Within r2SCAN+rVV10 with HSE06 band edges, As vacancy in MgCdGe2As4 (I-4) is found to have a number of singly occupied orbitals in the +1 charge state of 0.00, a number of singly occupied orbitals in the 0 charge state of 1 and a number of singly occupied orbitals in the -1 charge state of 0.00.
Within r2SCAN+rVV10 with HSE06 band edges, antisite Mg on the Sn sublattice in SnMgCu₂Te₄ (I4̄2m, #121) (remark: further charges may be stable) is found to have a number of singly occupied orbitals in the -1 charge state of 1 and a number of singly occupied orbitals in the -2 charge state of 0.00.
Within r2SCAN+rVV10 with HSE06 band edges, Na substituting for Ba in PtBaCl₆ (C2/c, #15) (remark: further charges may be stable) is found to have a number of singly occupied orbitals in the 0 charge state of 1 and a number of singly occupied orbitals in the -1 charge state of 0.00.
Within r2SCAN with HSE06 band edges, F substituting for O in foordite (Nb₂SnO₆) (site 8f at 0.14 0.46 0.93) (remark: further charges may be stable) is found to have a number of singly occupied orbitals in the +1 charge state of 0.00 and a number of singly occupied orbitals in the 0 charge state of 1.